Formula & Symmetry & Case & Method & Result \\
\hline
Sr4HfTiGe2O12 & P3221 & - & r2SCAN & bulk modulus 187 GPa \\
Ta3Au2C2H2 & R-3m & - & r2SCAN & formation energy -0.3 eV per atom \\
Cd2TeSe & #160 & - & r2SCAN & magnetic moment 0.0 μB per atom \\
Zn3O3H4 & #44 & - & r2SCAN & computed least direct gap 3.65 eV \\
Li3FeN2 (lithium iron nitride) & #72 & - & r2SCAN & shear modulus 76 GPa; Young's modulus 179 GPa \\
W4TaGeB2(100) surface & #140 & - & r2SCAN & work function 4.4 eV \\
AcI3 (actinium iodide) & #194 & - & HSE06 & computed band gap 3.0 eV \\
N3H12CsSn4Cl12 & #1 & S at the Cl position (S_Cl) & the study of a defect (r2SCAN+rVV10, against HSE06's band edges, with one trapped carrier's self-interaction removed) & defect's formation energy in mid-gap, under the growth that favours it 0.11 eV \\